First-principles data

[PBE] Na₄MgTe₂Br₂ (space group I4/mmm): bulk elastic modulus = 23 GPa
[MACE-MPA-0 (machine-learned potential)] Be2ZnCdO4 (space group Pm): bulk elastic modulus = 141 GPa
[SevenNet-0+D3(BJ) (machine-learned potential)] Bi4S4I3Cl (space group Pm): bulk elastic modulus = 22 GPa
[MACE-MPA-0 (machine-learned potential)] Ga₄AlSb₅ (space group Imm2): bulk elastic modulus = 50 GPa
[PET-OMat-S (machine-learned potential)] HfNb2C3 (space group Immm): bulk elastic modulus = 268 GPa
[MACE-MPA-0+D3(BJ) (machine-learned potential)] W₄S₃O₅ (space group Cm): bulk elastic modulus = 43 GPa
[MACE-MPA-0 (machine-learned potential)] wurtzite aluminium nitride (space group P6₃mc): bulk elastic modulus = 176 GPa [measured: bulk modulus 201 GPa]
[PBE] Zn₄TeSe₃ (space group P4̄3m): bulk elastic modulus = 52 GPa
[SevenNet-l3i5 (machine-learned potential)] InGa₂Al₂Sb₄As (space group Cm): bulk elastic modulus = 42 GPa
[MACE-MPA-0 (machine-learned potential)] HfMoN2 (space group P-6m2): bulk elastic modulus = 280 GPa
[MACE-MPA-0 (machine-learned potential)] HfZrTi₄N₆ (space group C2): bulk elastic modulus = 251 GPa
[MACE-MPA-0 (machine-learned potential)] Ni₃PdSi₄ (space group Pm): bulk elastic modulus = 159 GPa
[PET-OMat-S (machine-learned potential)] Sb (space group Im-3m): bulk elastic modulus = 62 GPa [measured: Sb (R-3m): bulk modulus 38.3 GPa (298 K, isothermal)]
[PBE] Al₄AsP₃ (space group Pm3̄m): bulk elastic modulus = 96 GPa
[r2SCAN] cadmium monoxide (space group Fm3̄m): bulk elastic modulus = 149 GPa [measured: bulk modulus 148 GPa (monteponite, 298 K, isothermal, K' fixed at 4)]
[PBEsol] Ga₂NP (space group P3m1): bulk elastic modulus = 112 GPa
[PBE] Si₃Ge₂Sn (space group Imm2): bulk elastic modulus = 68 GPa
[PBEsol] PdNi2 (space group P-3m1): bulk elastic modulus = 210 GPa
[MACE-MPA-0 (machine-learned potential)] CdMgZnO₃ (space group Cm): bulk elastic modulus = 104 GPa
[MACE-MPA-0+D3(BJ) (machine-learned potential)] BiSb₃Se₂Te₄ (space group R3m): bulk elastic modulus = 32 GPa
[PBE] Sn₅Si₃ (space group P4̄3m): bulk elastic modulus = 49 GPa
[PBE] YGa₂AlN₄ (space group P2/m): bulk elastic modulus = 163 GPa
[PET-OMat-S (machine-learned potential)] TaNbP₂ (space group Cm): bulk elastic modulus = 198 GPa
[LDA] Ca₃SnTe₄ (space group Pm3̄m): bulk elastic modulus = 46 GPa
[PET-OMAD-S (machine-learned potential)] TaNb (space group P2₁/m): bulk elastic modulus = 161 GPa
[PBEsol+D3] cubic gallium monophosphide: bulk elastic modulus = 90 GPa [measured: bulk modulus 88.7 GPa (zincblende)]
[PET-MAD-S 1.6 (machine-learned potential)] YSc₂N₃ (space group P3̄m1): bulk elastic modulus = 172 GPa
[PET-OMAD-S (machine-learned potential)] Ta₂WMo₂ (space group C2/m): bulk elastic modulus = 235 GPa
[MACE-MPA-0+D3(BJ) (machine-learned potential)] Bi₂Sb₂S₃Te₃ (space group C2/m): bulk elastic modulus = 30 GPa
[PET-OMat-S (machine-learned potential)] PtPdNi₂Si₂Ge₂ (space group Pm): bulk elastic modulus = 143 GPa
[PBEsol+D3(BJ)] BiSbSeTe2 (space group R3m): bulk elastic modulus = 56 GPa
[PBEsol+D3] MgSn₃O₄ (space group Amm2): bulk elastic modulus = 42 GPa